DFT results

formula & case & theory & remark & highest occupied state relative to that of the ferroelectric Pca2_1 phase (anion alignment) [eV] & CBO with respect to the polar Pca21 phase, aligned at the anions [eV] \\
\hline
monoclinic (P21/c) Hf0.5Zr0.5O2 with La on 6.25% of the cation sites and P on 6.25% of the cation sites & stress-free, one quasi-random Hf14Zr14La2P2O64 cell & HSE06 on r2SCAN+rVV10 geometries & not checked against measurements; the polar phase is strongly distorted; a more distorted form of the stress-free polar phase is lower & -0.05 & -0.14 \\
Tb-doped m-ZrO$_2$ (P21/c), 6.25 cat% Tb, with 1.56% compensating O vacancies & stress-free, Zr$_{30}$Tb$_2$O$_{63}$ SQS supercell, one configuration & HSE06 on r2SCAN+rVV10 geometries & not checked against measurements; 4f levels left out & 0.01 & 0.14 \\